| crystal | case | functional | remark | result |
|---|---|---|---|---|
| amorphous InGaZnO4 (a-InGaZnO4) | Ga atom (neighbours O at 1.78, 1.85 and 1.87 Å; H at 1.63 Å; nearest metal Zn at 2.87 Å; 1.63 Å from the defect) at an O vacancy holding one H (charge +1; as H on metal; the missing O was bonded to 2 In, 1 Ga and 1 Zn; nearest metals Ga at 1.7 Å, In at 2.4 Å, Zn at 2.6 Å, In at 2.8 Å and Zn at 3.2 Å) | HSE06 ΔSCF on r²SCAN geometries | not checked against measurements; a learned potential made the glass; without the cell's charged background, about 0.2 eV higher per unit of positive charge | Ga 2p binding energy relative to the average for gallium in the defect-free film 0.18 eV |
| pseudomorphic Al0.25Ga0.75N/GaN(0001) | Ga atom (bonded to 4 N at 1.89 to 2.32 Å and 1 H at 1.94 Å; bonded to the added H; 6.0 Å into the Al0.25Ga0.75N from the interface at the Ga face (0001) of GaN) at interstitial H (charge +1; 4.9 Å into the Al0.25Ga0.75N from the interface at the N face (000-1) of GaN) in a stack | HSE06 ΔSCF | atoms' shifts narrowly missed their lab check; one small model of the interface; the alloy is an ordered stand-in | ΔBE (Ga 2p, same atom, with defect minus without) 1.12 eV |
| amorphous In-Ga oxide (In:Ga = 1:5) | Ga atom (neighbours O at 1.89, 1.92, 2.04 and 2.05 Å; H at 1.62 Å; nearest metal Ga at 3.09 Å; 1.62 Å from the defect) at an O vacancy holding one H (charge +1; as H on metal; the missing O was bonded to 1 In and 2 Ga; nearest metals Ga at 1.8 Å, In at 2.2 Å, Ga at 2.3 Å, Ga at 3.4 Å and Ga at 3.7 Å) | LAK ΔSCF on r²SCAN geometries | not checked against measurements; a learned potential made the glass; without the cell's charged background, about 0.2 eV higher per unit of positive charge | Ga 2p binding energy relative to the average for gallium in the defect-free film 0.21 eV |
| monoclinic gallium oxide | nearest-neighbor Ge(Ga)–O(i) pair, charge -1, on the Ga site with 4 O at 1.84 to 1.87 Å, atom: Ga with 5 O at 1.87 to 1.95 Å, 1.9 Å from the defect | HSE06 ΔSCF on r²SCAN geometries | such values missed their lab check, which had only other elements | Ga 2p binding energy shift with respect to the corresponding site in the pristine bulk -0.77 eV; Ga 2p core-level binding energy shift relative to the average over Ga sites in the perfect crystal -0.73 eV |
| amorphous In-Ga-Zn-O (In:Ga:Zn = 1:1:2) | Ga atom (neighbours O at 1.83, 1.84 and 1.92 Å; H at 1.60 Å; nearest metal Ga at 2.97 Å; 1.6 Å from the defect) at an O vacancy holding one H (charge +1; as H on metal; the missing O was bonded to 1 In, 1 Ga and 1 Zn; nearest metals Ga at 1.6 Å, In at 2.1 Å, Zn at 2.4 Å, Zn at 3.2 Å and Zn at 3.3 Å) | HSE06 ΔSCF on r²SCAN geometries | not checked against measurements; a learned potential made the glass; without the cell's charged background, about 0.2 eV higher per unit of positive charge | Ga 2p binding energy relative to the average for gallium in the defect-free film 0.24 eV |
| a-SiO2/a-InGaZnO4 stack (model 2) | Ga atom (bonded to 3 O at 1.80 to 1.83 Å and 1 F at 1.86 Å; bonded to the added F; 3.6 Å into the amorphous InGaZnO4 from the interface) at an O vacancy with added 2 F (charge 0; 2.9 Å into the amorphous InGaZnO4 from the interface) in a stack | r²SCAN ΔSCF on HSE06 geometries | atoms' shifts narrowly missed their lab check; one small model of the interface; includes a wider rearrangement of the stack | ΔBE (Ga 2p, same atom, with defect minus without) 0.45 eV |
| amorphous In-Ga-Zn-O (In:Ga:Zn = 1:3:6) | Ga atom (neighbours O at 1.85, 1.88 and 1.92 Å; H at 1.56 Å; nearest metal Zn at 2.88 Å; 1.56 Å from the defect) at interstitial H (charge -1; as H on metal; nearest metals Ga at 1.6 Å, Zn at 2.1 Å, In at 2.7 Å, Zn at 3.2 Å and Ga at 3.3 Å) | LAK ΔSCF on r²SCAN geometries | not checked against measurements; a learned potential made the glass; usually not the lowest form at this charge; includes a lasting rearrangement of the glass; without the cell's charged background, about 0.2 eV higher per unit of positive charge | Ga 2p binding energy relative to the average for gallium in the defect-free film 0.10 eV |
| amorphous Ga-Zn oxide (Ga:Zn = 5:1) | Ga atom (neighbours O at 1.87, 1.89, 1.92, 2.05 and 2.18 Å; nearest metal Zn at 3.08 Å; 2.62 Å from the defect) at interstitial H (charge +1; as a hydroxyl; nearest metals Ga at 2.4 Å, Zn at 2.4 Å, Ga at 2.6 Å, Ga at 3.1 Å and Ga at 3.2 Å) | HSE06 ΔSCF on r²SCAN geometries | not checked against measurements; a learned potential made the glass; without the cell's charged background, about 0.2 eV higher per unit of positive charge | Ga 2p binding energy relative to the average for gallium in the defect-free film 0.49 eV |
| amorphous SiO2 on β-Ga2O3(-201) | Ga atom (bonded to 4 O at 1.81 to 1.94 Å; 0.6 Å into the β-Ga2O3 from the interface) in a stack | HSE06 ΔSCF | atoms' shifts narrowly missed their lab check; one small model of the interface | Ga 2p photoemission peak shift on the binding-energy scale, measured from the mean position inside the β-Ga2O3 0.21 eV |
| amorphous In3GaZn2O8 with an amorphous Al2O3 overlayer | Ga atom (bonded to 5 O at 1.85 to 2.01 Å; 1.9 Å from the defect's centre; 0.8 Å into the amorphous In3GaZn2O8 from the interface) at an O vacancy (charge +2; 0.1 Å into the amorphous In3GaZn2O8 from the interface) in a stack | r²SCAN ΔSCF on HSE06 geometries | atoms' shifts narrowly missed their lab check; one small model of the interface; includes a wider rearrangement of the stack; atoms move off their sites | ΔBE (Ga 2p, same atom, with defect minus without) 0.49 eV |
| amorphous In-Ga-Zn-O (In:Ga:Zn = 1:3:2) | Ga atom (neighbours O at 1.80, 1.84, 1.86 and 1.89 Å; nearest metal Ga at 2.84 Å), sample 3, generated by quenching, no defect introduced | LAK ΔSCF on r²SCAN geometries | not checked against measurements; a learned potential made the glass | Ga 2p binding energy relative to the average for gallium in the defect-free film 0.11 eV |
| amorphous In-Ga-Zn oxide (In:Ga:Zn = 3:1:1) | Ga atom (neighbours O at 1.88, 1.90, 1.93 and 2.03 Å; H at 1.66 Å; nearest metal Zn at 2.89 Å; 1.66 Å from the defect) at an O vacancy holding two H (charge 0; as two H on metals; the missing O was bonded to 3 In and 1 Ga; nearest metals Ga at 1.8 Å, In at 2.3 Å, In at 2.7 Å, In at 2.7 Å and In at 3.4 Å) | HSE06 ΔSCF on r²SCAN geometries | not checked against measurements; a learned potential made the glass | Ga 2p binding energy relative to the average for gallium in the defect-free film -0.16 eV |
| amorphous In-Ga-Zn-O (In:Ga:Zn = 1:1:4) | Ga atom (with a share of the trapped electrons; neighbours O at 1.84, 1.92 and 1.95 Å; nearest metal Zn at 2.35 Å; 2.82 Å from the defect) at interstitial H (charge -1; as a hydroxyl; nearest metals Zn at 2.3 Å, In at 2.6 Å, Ga at 2.7 Å, In at 2.8 Å and Ga at 2.8 Å) | HSE06 ΔSCF on r²SCAN geometries | not checked against measurements; a learned potential made the glass; it may ionize in a larger cell; metals trap two of the electrons, and in HSE06 such forms are almost never as stable as charge +1; without the cell's charged background, about 0.2 eV higher per unit of positive charge | Ga 2p binding energy relative to the average for gallium in the defect-free film -0.61 eV |
| amorphous In-Ga-Zn-O (In:Ga:Zn = 4:2:3) | Ga atom (neighbours O at 1.83, 1.84 and 1.87 Å; H at 1.64 Å; nearest metal Ga at 3.18 Å; 1.64 Å from the defect) at an O vacancy holding one H (charge +1; as H on metal; the missing O was bonded to 2 In and 2 Ga; nearest metals Ga at 1.8 Å, Ga at 2.1 Å, In at 2.5 Å, In at 2.5 Å and Zn at 3.2 Å) | LAK ΔSCF on r²SCAN geometries | not checked against measurements; a learned potential made the glass; without the cell's charged background, about 0.2 eV higher per unit of positive charge | Ga 2p binding energy relative to the average for gallium in the defect-free film 0.23 eV |
| amorphous In-Ga oxide (In:Ga = 1:1) | Ga atom (neighbours O at 1.86, 1.93, 1.93, 1.94 and 2.01 Å; nearest metal In at 2.98 Å), defect-free, quenched sample 2 | LAK ΔSCF on r²SCAN geometries | not checked against measurements; a learned potential made the glass | Ga 2p binding energy relative to the average for gallium in the defect-free film -0.34 eV |
| amorphous InGaZnO4 with an amorphous HfO2 overlayer | Ga atom (bonded to 3 O at 1.80 to 1.82 Å and 1 F at 1.88 Å; bonded to the added F; 3.3 Å into the amorphous InGaZnO4 from the interface) at an O vacancy with added F (charge +1; 2.6 Å into the amorphous InGaZnO4 from the interface) in a stack | PBEsol ΔSCF on HSE06 geometries | atoms' shifts narrowly missed their lab check; one small model of the interface; includes a wider rearrangement of the stack | Ga 2p core-level shift with respect to the mean binding energy in the interior of a-InGaZnO4 without the defect 0.71 eV; Ga 2p initial-state shift with respect to the average binding energy in the interior of the amorphous InGaZnO4 without the defect 0.59 eV; final-state shift ΔEFS(Ga 2p) vs. the mean line inside a-InGaZnO4 without the defect 0.12 eV |
| gallium nitride | Ir(i), charge +1, atom: Ga with 3 N at 1.88 to 2.12 Å and 1 Ir at 2.29 Å, 2.3 Å from the defect | r²SCAN ΔSCF | such values missed their lab check, which had only other elements | EB(Ga 2p) − EB(Ga 2p, perfect crystal) 0.62 eV; Ga 2p BE shift due to initial-state effects, relative to the perfect lattice 0.94 eV; final-state relaxation contribution to the Ga 2p BE shift from the perfect-lattice value -0.32 eV |
| amorphous In-Ga-Zn-O (In:Ga:Zn = 2:1:2) | Ga atom (neighbours O at 1.84, 1.91, 2.07 and 2.15 Å; H at 1.68 Å; nearest metal Zn at 2.94 Å; 1.68 Å from the defect) at an O vacancy holding one H (charge -1; as H on metal; the missing O was bonded to 1 In, 1 Ga and 1 Zn; nearest metals Ga at 1.9 Å, Zn at 1.9 Å, In at 2.2 Å, In at 3.5 Å and Ga at 3.5 Å) | r²SCAN ΔSCF | not checked against measurements; a learned potential made the glass; it may ionize in a larger cell; metals trap two of the electrons, and in HSE06 such forms are almost never as stable as charge +1; without the cell's charged background, about 0.2 eV higher per unit of positive charge | Ga 2p binding energy relative to the average for gallium in the defect-free film 0.23 eV |
| Si3N4/GaN(1-100) interface | Ga atom (bonded to 4 N at 1.93 to 1.99 Å; 1.7 Å into the GaN from the interface) in a stack | HSE06 ΔSCF | atoms' shifts narrowly missed their lab check; one small model of the interface | ΔEB(Ga 2p) referenced to the average line position inside the GaN 0.19 eV |
| gallium phosphide | Ga(i), charge +1, atom: Ga with 4 P at 2.30 to 2.46 Å and 1 Ga at 2.57 Å, bonded to the defect's own Ga | r²SCAN ΔSCF | such values missed their lab check, which had only other elements | EB(Ga 2p) − EB(Ga 2p, perfect crystal) 0.46 eV; Ga 2p BE shift due to initial-state effects, relative to the perfect lattice 0.55 eV; final-state relaxation contribution to the Ga 2p BE shift from the perfect-lattice value -0.09 eV |
| amorphous In-Ga-Zn-O (In:Ga:Zn = 2:1:1) | Ga atom (neighbours O at 1.86, 1.87, 1.91, 1.92 and 2.18 Å; nearest metal Zn at 2.85 Å; 2.5 Å from the defect) at interstitial H (charge +1; as a hydroxyl; nearest metals Zn at 2.4 Å, Ga at 2.5 Å, In at 2.6 Å, In at 2.7 Å and In at 2.7 Å) | r²SCAN ΔSCF | not checked against measurements; a learned potential made the glass; without the cell's charged background, about 0.2 eV higher per unit of positive charge | Ga 2p binding energy relative to the average for gallium in the defect-free film 0.07 eV |
| amorphous In-Ga oxide (In:Ga = 1:2) | metal atom (of those within 4 Å) whose 1s level changes most at an O vacancy (charge +2) | r²SCAN ΔSCF | not checked against measurements; a learned potential made the glass; without the cell's charged background, about 0.2 eV higher per unit of positive charge; some sites include a lasting rearrangement of the glass | Ga 2p BE shift vs. the defect-free film's Ga mean (average of 6 Ga sites) 0.40 eV; Ga 2p BE shift vs. the defect-free film's Ga mean (lowest of 6 Ga sites) -0.40 eV; Eb(Ga 2p, highest of 6 Ga sites) − Eb(Ga 2p, defect-free film mean) 1.08 eV |
| monoclinic zirconia | nearest-neighbor Ga(Zr)–V(O) pair, charge +1, on the O site with 3 Zr at 2.05 to 2.16 Å, atom: Ga with 5 O at 1.92 to 2.27 Å, part of the defect | r²SCAN ΔSCF | such values missed their lab check, which had only other elements | Ga 2p core-level binding energy shift relative to substitutional Ga on the Zr site in charge state -1 0.51 eV; initial-state contribution to the Ga 2p core-level shift relative to substitutional Ga on the Zr site in charge state -1 0.51 eV; Ga 2p XPS shift due to final-state effects (referenced to gallium substituting for zirconium in the -1 charge state) 0.00 eV |